Simulation summary

Li2VBiO6 [R3] / DFT (PBEsol) / computed smallest direct gap: 1.247 eV
ordered Al0.5Ga0.5P0.5As0.5 [Pm] / DFT (PBEsol) / average volume per atom: 21.5 A^3/atom